1. O/CoSi2(111) (Si-Co-Si trilayer termination) at 3.6 O nm⁻², from the clean surface, reaction H2O(g) → O(surface) + H2(g), 1.10 nm² slab cell: r2SCAN+rVV10 (remark: not checked against measurements; a rebuilt layer, which a real surface needn't reach) integral reaction energy at this coverage, averaged from zero coverage -1.20 eV
2. monoclinic HfO2, pair made of an O interstitial and Zr at the Hf position, charge +1, spin 1/2, about C1 symmetry, nucleus: O with 2 Hf at 2.06 to 2.13 Å, 1 Zr at 2.10 Å and 1 O at 2.20 Å, 2.2 Å from the atom with the most spin: HSE06 hybrid DFT (remark: this charge is never the stable one) isotropic part of the ¹⁷O hyperfine tensor -33.5 MHz, axial component of the ¹⁷O hyperfine tensor, (A∥ − A_iso)/2 -32.9 MHz, ¹⁷O quadrupolar coupling constant C_Q -2.07 MHz, EFG asymmetry parameter η 0.52, ∫(ρ↑ − ρ↓) dV over the atom's Voronoi cell 0.193 electrons, s-projected spin magnetization within the atom's PAW sphere 0.005 electrons
3. a Ga vacancy near the interface of SiO2 on the polar faces of GaN, 3.9 Å into the GaN from interface 2, the N face, (000-1), of GaN against SiO2, at a site bonded to 4 N: HSE06 hybrid DFT (remark: one site in one model; a metastable level; the defect moves or rebonds away from this site; not converged with the cell's size; this method missed its lab check) Fermi level position above the GaN VBM where the stable charge state changes between +2 and +1 1.47 eV, trap depth below the GaN conduction band edge, +2/+1 transition 1.74 eV, +2/+1 CTL referenced to the VBM of amorphous SiO2 2.54 eV, trap depth below the conduction band of amorphous SiO2, +2/+1 transition 4.93 eV
4. a regular Si-Si bond with added 2 F near the interface of SiO2 on Si0.75Ge0.25(001) strained to Si, 1.6 Å into the Si0.75Ge0.25 from interface 1: r2SCAN meta-GGA (remark: one site in one model; its depth differs with its charge; not checked against measurements) binding energy (positive if bound) relative to 2 separate atoms of interstitial F 8.4 Å into the Si0.75Ge0.25 (Fermi level at the VBM of Si0.75Ge0.25) 3.68 eV, binding energy (positive if bound) relative to 2 separate atoms of interstitial F 8.4 Å into the Si0.75Ge0.25 (Fermi level at mid-gap of Si0.75Ge0.25) 4.25 eV, binding energy (positive if bound) relative to 2 separate atoms of interstitial F 8.4 Å into the Si0.75Ge0.25 (Fermi level at the CBM of Si0.75Ge0.25) 3.90 eV
5. bare (110)-oriented molybdenum surface, ordered monolayer of the alcohol C10H5F17O (R-OH → RO* + ½ H2, R = 1H,1H,2H,2H-perfluorodecyl), 2.86 molecules/nm², 1 per cell: rev-vdW-DF2 (remark: this kind of calculation missed its lab check) d_SAM (top uncoated-surface atom to top adsorbate atom, excl. H) 11.8 Å
6. intermediate formed when WH(O)2Cl undergoes gas-phase ligand exchange with BH3 to yield WH2(O)2 and BH2Cl, singlet, whose only reacting bonds are the old W-Cl and the new W-H, off the path: r2SCAN-D4//ωB97X-D3(BJ) (remark: not checked against measurements) enthalpy relative to the separated reactants at 298 K -138.5 kJ mol⁻¹
7. bare (111)-oriented copper surface, C atom (bonded to 3 H and O; one of 3 alike) of intact adsorbed PO(OMe)3, surface concentration Γ = 1.14 nm⁻²: PBEsol ΔSCF on r2SCAN+rVV10 geometries (remark: its lab check passed, but had no case like this; the hole is probably overscreened in this small cell) BE(C 1s) relative to the Fermi edge with single-line experimental calibration 287.17 eV
8. the reaction SiHCl3* → SiHCl2* + Cl* on Ni/Si-terminated NiSi(111) precovered with 8.6 CO per nm², 1.16 nm² cell: harmonic transition-state theory on r2SCAN+rVV10//rev-vdW-DF2 (remark: the same calculation in rev-vdW-DF2 missed its lab check on clean surfaces' barriers; the surface itself rearranges; the layer rearranges into a higher form than its reference, and a lower one may exist; the barrier may be too high, as the path starts above the reactants' lowest state; further bonds break past the saddle) lg(k_rev/s⁻¹) at 300 °C, site-normalised, unit coverages -9.1